Calculated properties

Compound  Space group  Case  Theory  Remark  Result
N₂ interstitial in amorphous Ga-Zn oxide with a cation ratio of Ga:Zn = 5:1  -  -  DFT-HSE06  a learned potential made the glass; not checked against measurements; a lower hop is often missed; one hop doesn't show how mobile it is  standard deviation across sites adjoining voids of the lowest barrier height ΔE‡ for one-step relocation of N₂ (net charge 0) 0.87 eV
the reaction MoH2Cp2* + H* → MoHCp2* + H2* on Si-terminated tetragonal MoSi2(112) precovered with 7.3 H per nm²  -  1.65 nm² cell  harmonic transition-state theory on RPBE//rev-vdW-DF2  the surface itself rearranges; may be too fast, as any rise to the separated fragments isn't counted  common logarithm of the rate constant of the forward reaction in s⁻¹ per site, at 200 °C and unit coverages 1.7; common logarithm of the rate constant of the forward reaction in s⁻¹ per site, at 300 °C and unit coverages 3.6; common logarithm of the rate constant of the forward reaction in s⁻¹ per site, at 400 °C and unit coverages 5.0
3C-SiC  -  substitutional Au on the Si site (Au_Si), 3C polytype, charge -1, spin 1, about C3v symmetry, nucleus: C with 3 Si at 1.81 to 1.82 Å and 1 Au at 2.11 Å, 2.11 Å from the atom with the most spin  DFT-HSE06  the ground state is unsure  smallest-magnitude principal value of the ¹³C hyperfine tensor -2.62 MHz; ¹³C hyperfine tensor eigenvalue with the second-largest absolute value -2.62 MHz; largest-magnitude principal value of the ¹³C hyperfine tensor -7.11 MHz; core-polarization correction to the ¹³C Fermi-contact hyperfine coupling -1.56 MHz
amorphous multicomponent oxide with In, Ga and Zn cations in a mole ratio of 3:1:1  -  O atom (neighbours Ga at 1.86 Å (which has 4 O), Zn at 2.06 Å (5 O), In at 2.34 Å (6 O), In at 2.48 Å (5 O)), defect-free, quenched sample 6, 1 eV broadening, energy scale calibrated to ZnO's measured peak  LAK with a full core hole on r2SCAN geometries  such values missed their lab check; a learned potential made the glass  O K-edge absorption onset at a cross section of 0.25 Mb 531.73 eV; O K-edge XAS centroid (528–548 eV) 538.35 eV; oxygen K-edge absorption peak energy (1st of 4 peaks) 534.3 eV; O K-edge absorption peak energy (2nd of 4 peaks) 538.2 eV; O K-edge absorption peak energy (3rd of 4 peaks) 540.8 eV; O K-edge XANES peak energy (peak 4 of 4) 545.3 eV
amorphous Al₂O₃ with 7.2 OH groups/nm²  -  O atom (in H2O; bonded to 2 H, and to Al of the surface; donating 2 H bonds to O) of reacted OH (turned into H2O (with H from the slab, on Al)), coverage 0.90 per nm²  HSE06 ΔSCF on r2SCAN+rVV10 geometries  not checked against measurements; one small patch, and a learned potential made the glass; the surface is metastable, as it has a lower form; other products may be lower  ΔE_B(O 1s) relative to O bound to 2 H in H₂O(g) -1.90 eV
bare Co(0001)  -  C atom (bonded to 3 H and C; one of 2 alike) of intact adsorbed acetone, coverage 1.19 per nm²  RPBE ΔSCF on r2SCAN+rVV10 geometries  not checked against measurements  core-level C 1s binding-energy shift (relative to C bonded to 3 H and C in gaseous acetone, after adding the adsorbate-free surface's work function) -1.78 eV
amorphous multicomponent oxide with In, Ga and Zn cations in a mole ratio of 2:3:1  -  O atom (bonded to 1 In, 1 Ga and 2 Zn; 3.47 Å from the defect) at an O vacancy (charge +2; the missing O was bonded to 1 In, 2 Ga and 1 Zn; nearest metals Zn at 2.2 Å, Ga at 2.3 Å, Ga at 2.3 Å, In at 2.5 Å and Ga at 3.3 Å)  HSE06 on r2SCAN geometries  such values missed their lab check; a learned potential made the glass; includes a lasting rearrangement of the glass  oxygen-17 quadrupolar coupling C_Q -1.95 MHz
initially bare Cu(111), after adding 9.1 Cl per nm²  -  one impact of a neutral 15 eV Ar atom, incident along the normal, aimed at a point 0.1 Å from the highest atom, which is Cl, on a line that passes 0.11 Å from Cl 1.6 Å above the top and 1.10 Å from Cu 0.4 Å below the top, slab at 0 K, depths below the host's highest atom, negative above it  r2SCAN molecular dynamics  one trajectory, not a mean  projectile nearest-neighbour distance after 92 fs 3.30 Å; projectile nearest-neighbour distance after 118.8 fs 3.95 Å
N₂H₄* → 2 NH₂* on Cl-precovered Mo(110) (5.3 Cl/nm²)  -  1.12 nm² cell  harmonic transition-state theory on r2SCAN+rVV10//rev-vdW-DF2  the same calculation in rev-vdW-DF2 missed its lab check on clean surfaces' barriers; the layer rearranges into a higher form than its reference, and a lower one may exist  log10 k_fwd (s⁻¹) at 200 °C 10.2; log10 k_fwd (s⁻¹) at 300 °C 10.7; log10 k_fwd (s⁻¹) at 400 °C 11.1; log10 of the reverse reaction rate per site in s⁻¹ at unit coverages and 300 °C -10.9
symmetric [12̄10]-tilt grain boundary on (202̄1) in hcp Ru  -  pulled along its normal at 0 K with the lateral lattice held, 44-site bicrystal 2.7 Å across at its narrowest with boundaries 13 Å apart, 450 eV cutoff, strain counted from the clean bicrystal's length  DFT-r2SCAN  not fully relaxed  maximum void radius (center to nearest nucleus) at 21% strain 3.0 Å; largest lateral slip between neighbouring atoms at 21% strain 2.1 Å
the reaction Al(CH3CH(CH2)CH3)3Cl* + ZrCl3* → Al(CH3CH(CH2)CH3)2Cl* + Zr(CH3CH(CH2)CH3)Cl3* on Al-terminated D023-ZrAl3(110)  -  -  harmonic transition-state theory on r2SCAN+rVV10//rev-vdW-DF2  the same calculation in rev-vdW-DF2 missed its lab check on barriers  common logarithm of the rate constant of the forward reaction in s⁻¹ per site, at 200 °C and unit coverages 5.5; common logarithm of the rate constant of the forward reaction in s⁻¹ per site, at 300 °C and unit coverages 6.6; common logarithm of the rate constant of the forward reaction in s⁻¹ per site, at 400 °C and unit coverages 7.4; log10 of the reverse reaction rate per site in s⁻¹ at unit coverages and 300 °C -2.1
reaction of VCl₄ with HI to form VCl₃I and HCl in the gas phase  -  -  transition-state theory with Eckart tunneling on ωB97M-V//ωB97X-D3(BJ)  this method missed its lab check on rates  log10 of the fraction of collisions leading to reaction at 100 °C (high-pressure limit) -14.0; log10 of the fraction of collisions leading to reaction at 200 °C (high-pressure limit) -11.8; log10 of the fraction of collisions leading to reaction at 300 °C (high-pressure limit) -10.3; log10 of the fraction of collisions leading to reaction at 400 °C (high-pressure limit) -9.2
amorphous In-Zn oxide (In:Zn = 2:1)  -  O atom (neighbours Zn at 2.02 Å (which has 4 O), In at 2.15 Å (6 O), Zn at 2.16 Å (4 O), In at 2.26 Å (6 O); 3.03 Å from the defect) at interstitial H (charge -1; as H on metal; nearest metals Zn at 1.6 Å, Zn at 2.2 Å, Zn at 2.7 Å, In at 2.8 Å and Zn at 3.0 Å)  HSE06 ΔSCF on r2SCAN geometries  not checked against measurements; a learned potential made the glass; usually not the lowest form at this charge; includes a lasting rearrangement of the glass; without the cell's charged background, about 0.2 eV higher per unit of positive charge  O 1s core-level binding energy shift relative to the O average in the defect-free film -0.27 eV
gas-phase dissociative ionization e⁻ + IrCp(N2) → Ir(N2) + Cp⁺ + 2 e⁻  -  -  CCSD(T)//ωB97X-D3(BJ)  not checked against measurements  thermodynamic threshold energy at 0 K 11.96 eV
abstraction reaction RhH(PF₃)₄ + OH → Rh(PF₃)₄ + H₂O in the gas phase  -  -  PW6B95-D3(BJ) on a saddle from the learned potential OrbMol-v2  not checked against measurements; DFT didn't confirm this saddle  saddle-point electronic energy relative to the reactant asymptote on the doublet potential energy surface -4.1 kJ/mol
cubic TiN  Fm3̄m, No. 225  free-standing [111] NW (diameter 1.26 nm), 96 atoms per repeat, as Ti48N48, 300 K, current along the wire  DFT-r2SCAN  not checked against measurements; magnetic here, unlike the bulk, perhaps spuriously  ballistic electrical conductance for a chemical potential shift of -0.2 eV 4.91 G₀; ballistic electrical conductance for a chemical potential shift of -0.1 eV 5.43 G₀; ballistic electrical conductance for a chemical potential shift of +0.1 eV 5.19 G₀; ballistic electrical conductance for a chemical potential shift of +0.2 eV 5.17 G₀
o-HfO₂  Pca2₁, No. 29  H-Ti pair (Hᵢ–Ti_Hf), charge -3, C1 symmetry  PBEsol at r2SCAN's lattice  -  average distance between the defect H atom and 2 neighboring Hf atoms 1.965 Å
SiH₄* + Cl* → SiH₃* + HCl* on Si/Ti-terminated C54-type TiSi₂(131) (a < b < c setting)  -  -  optB88-vdW//rev-vdW-DF2  the same calculation in rev-vdW-DF2 missed its lab check; the path's real top is probably higher; probably too high; only an estimate, as no saddle converged; a reactant or product has no intact minimum  E_a relative to separately adsorbed reactants 1.90 eV
surface reaction Al(CH₃)₂Cl* → Al(CH₃)₂* + Cl* over NiAl(110) (Al/Ni termination) at an iPr-amd coverage of 1.2 per nm²  -  1.64 nm² cell, iPr-amd: N,N'-diisopropylacetamidinate  RPBE//rev-vdW-DF2  the clean surface's cell may differ in width  E_TS(covered) − E_TS(clean), both relative to the gas phase 1.43 eV
α-cristobalite SiO2(101) with 2.4 OSiMe3 and 2.4 OH per nm²  -  band of the rock of CH3 bonded to Si (mixed with the antisymmetric Si-C stretch of CH3 bonded to Si; motion of the slab's own bonds; the 3rd highest in wavenumber of 3 such; 9 modes per cell), 1.6 nm² cell  rev-vdW-DF2  such values missed their lab check in r2SCAN+rVV10; one of several forms of this termination; less sure, as it couples to atoms that were held  intensity-weighted average harmonic wavenumber 666 1/cm
bare monoclinic ZrO2(-111)  -  C atom (bonded to 2 F and C) of intact adsorbed hexafluorobutadiene, coverage 0.75 per nm²  r2SCAN ΔSCF on r2SCAN+rVV10 geometries  not checked against measurements; at best metastable, as a reacted form is lower  C 1s BE shift (reference: C attached to C and 2 F in C₄F₆ vapor) -1.48 eV; initial-state C 1s CLS vs. C with 2 F and one C as nearest neighbors in C₄F₆ vapor -0.15 eV; C 1s final-state shift vs. C with 2 F and one C as nearest neighbors in C₄F₆ vapor -1.33 eV
layered hexagonal (held flat) Al0.75Sc0.25N with C on 4.17% of the anion sites and O on 4.17% of the anion sites  -  stress-free, one quasi-random Al36Sc12C2N44O2 cell  DFT-r2SCAN  the same calculation in HSE06 missed its lab check  theoretical energy gap (counting any defect levels) 1.93 eV
beta-Ga2O3  C2/m  Li on Ga's site next to interstitial Li, charge -1, on the Ga site with 6 O at 1.94 to 2.08 Å  DFT-r2SCAN  such values missed their lab check, which had only other elements  initial-state Ga 2p core-level binding-energy shift relative to the perfect crystal, averaged over 2 atoms 3.0 Å from the defect center (3rd highest value among 3 site types at that distance) -0.57 eV; Ga 2p binding-energy shift from the defect-free crystal in the initial-state approximation (average of 2 atoms 3.0 Å from the defect center, 2nd highest shift of 3 distinct groups at that distance) -0.46 eV; gallium 2p initial-state core-level shift (CLS) in binding energy with respect to the pristine crystal, for the one atom with the highest value among 3 inequivalent types 3.0 Å from the center of the defect -0.09 eV; Ga 2p binding energy shift relative to defect-free bulk in the initial-state approximation (single atom 3.1 Å from the defect centre) -0.49 eV; mean initial-state Ga 2p binding energy shift of 2 atoms at 3.7 Å from the defect centre, relative to the pristine crystal -0.62 eV
a-TiSi₂O₆  -  one Cl2 molecule, at one cell's lowest site, centred 3.06 Å from the nearest atom of the undisturbed glass, closest contact Cl to O 2.50 Å, at rest  r2SCAN+rVV10  a learned potential made the glass; for the intact gas, which may also react with the glass  net Bader charge on the molecule -0.04 e; intramolecular bond length 1.984 Å; largest shift in position of a host atom 0.19 Å; deformation energy of the glass 0.09 eV
interstitial O in the subsurface of Al-terminated RuAl(100)  -  the most weakly bound atom of an adsorbed layer of 9.8 O atoms/nm² (7 per cell), with the others left on the surface, most stable site up to 2.15 Å deep  rev-vdW-DF2  the layer reconstructs the surface, and other reconstructions may be lower; metastable, as a structure with a displaced host atom lies lower  max. host atom displacement (combined effect of all O in the cell) 2.04 Å; total host strain energy E_strain from all O atoms in the cell 6.19 eV
bixbyite In₂O₃  -  F-vacancy pair (Fᵢ–V_In), on the In site with 6 O neighbours at a mean 2.19 Å, net spin 2 μB at charge 0 and 1 μB at charge -1  DD-r2SCAN  the same atoms are lower as another defect; one charge is never the lowest (negative U); from an extrapolated curve; such values missed their lab check  energy released on relaxing charge state -1 from the equilibrium geometry of charge state 0 to its own 1.77 eV; Huang–Rhys factor on the q = -1 potential energy surface, starting from the q = 0 structure 50
diffusion of the Ni self-interstitial along the coincidence interface of NiAl(110) with O-terminated α-quartz SiO2(0001)  -  matched at 15:8 surface cells, rotated by 30°, SiO2 strained by 2.9% and 0.8%  DFT-PBEsol  the same calculation in r2SCAN missed its lab check; an idealized interface; metastable, as the host can rebuild around the defect  migration activation energy E_a,m parallel to [001] 2.07 eV; migration activation energy E_a,m parallel to [11̄0] 2.09 eV; migration barrier along the easiest direction, referenced to bulk 1.88 eV; migration barrier in the easiest direction minus the bulk's, plus the segregation energy -1.71 eV
amorphous multicomponent oxide with In, Ga and Zn cations in a mole ratio of 3:2:1  -  Ga atom (bonded to 5 O at 1.87 to 2.05 Å), defect-free, quenched sample 7  DFT-r2SCAN  such values missed their lab check; a learned potential made the glass  nuclear quadrupole coupling constant C_Q of ⁷¹Ga -15.3 MHz; EFG tensor asymmetry 0.89
diamond (C)  -  N on a lattice site (N_C), net spin 1 μB at charge 0 and 0 μB at charge -1  DFT-HSE06  such barriers missed their lab check, and real ones can be far lower  classical electron capture barrier at charge 0 from the configuration coordinate diagram 0.12 eV; Marcus barrier for conduction-band electron capture by the 0 charge state 0.11 eV
β-Si3N4(0001) with 6.0 NH2 and 6.0 NH per nm²  -  reaction N-Ta(NH2)2(NMe2)2* + NH3 → N-Ta(NH2)3(NMe2)* + HNMe2 (co-reactant's ligand exchange; following N-H* + Ta(NMe2)5 → N-Ta(NMe2)4* + HNMe2 and then N-Ta(NMe2)4* + NH3 → N-Ta(NH2)(NMe2)3* + HNMe2 and then N-Ta(NH2)(NMe2)3* + NH3 → N-Ta(NH2)2(NMe2)2* + HNMe2; the grafted Ta is bonded to one NH of the surface), 1.50 nm² cell  rev-vdW-DF2//r2SCAN+rVV10  not checked against measurements; includes a rearrangement after desorption  gaseous product desorption energy -0.16 eV
Al(N(CH3)2)2(acac) adsorbed on Al-terminated Ni2Al3(10-11)  -  acac: acetylacetonate  RPBE//rev-vdW-DF2  the same calculation in rev-vdW-DF2 missed its lab check  adsorption energy ΔE_ads (exothermic negative) -1.21 eV; energy of formation from Al(s), CH₄(g), H₂O(g), NH₃(g) and H₂(g) 7.66 eV
the gas-phase protolysis YCl3 + HCOOH → Y(HCOO)Cl2 + HCl  -  -  ωB97M-V//ωB97X-D3(BJ)  this method missed its lab check on transition metals' reaction enthalpies  Δ_rH(298 K) -51.8 kJ/mol; reaction Gibbs energy Δ_rG at 100 °C and 1 bar -42.8 kJ/mol; reaction Gibbs energy Δ_rG at 200 °C and 1 bar -40.5 kJ/mol; reaction Gibbs energy Δ_rG at 300 °C and 1 bar -38.4 kJ/mol; reaction Gibbs energy Δ_rG at 400 °C and 1 bar -36.4 kJ/mol